Computed values

## Ga1 In1 S3 (P61), Ir_In center, 1 in 6
r2SCAN results
substitution energy: 2.34 eV